First-principles data

formula, case, method, remark, E_V-referenced ε(+3/+2) of bixbyite In2O3 [eV]
N_O near the a-Al2O3/bixbyite In2O3(001) interface, 7.2 Å into the bixbyite In2O3 from interface 1, HISS, one site in one model; includes a wider rearrangement of the stack; the same calculation in HSE06 missed its lab check, 1.59